| Compound | Space group | Method | Remark | E_form [eV/atom] |
|---|---|---|---|---|
| PtCuAl4 | I422 | GGA-PBEsol | - | -0.45 |
| orthorhombic TaNb2Sb | No. 40 | r²SCAN | - | -0.29 |
| Si2Se3S | C2 | PBE+D3 | doubtful: it includes the strain energy of another functional's geometry | -0.49 |
| orthorhombic HfGe2TiO8 | No. 21 | GGA-PBE | - | -2.41 |
| AgCuS | Cmcm | r²SCAN | - | -0.19 |
| rhombohedral InGaAl2O6 | No. 146 | GGA-PBEsol | - | -2.44 |
| orthorhombic Si8CGe7 | No. 38 | GGA-PBEsol | - | 0.12 |
| tetragonal Sn2Pb2SeS3 | No. 123 | r²SCAN | doubtful: it includes the strain energy of another functional's geometry | -0.52 |
| TaNb6N7 | P-6m2 | SevenNet-l3i5 (machine-learned potential) | - | -1.12 |
| trigonal GeSi2C2Sn | No. 156 | GGA-PBE | doubtful: it includes the strain energy of another functional's geometry | 0.52 |
| rhombohedral Cu2IrOsO6 | No. 148 | WC | doubtful: it includes the strain energy of another functional's geometry | -0.71 |
| wurtzite SnC | No. 186 | GGA-PBEsol | - | 0.74 |
| Pt2GeSi | Pmma | revPBE | doubtful: it includes the strain energy of another functional's geometry | -0.46 |
| Zr2MoW3N6 | Cm | PET-MAD-S 1.6 (machine-learned potential) | - | -0.76 |
| orthorhombic Ga3PAs2 | No. 44 | PET-MAD-S 1.6 (machine-learned potential) | - | -0.46 |
| orthorhombic SiGe | No. 45 | r²SCAN | - | 0.19 |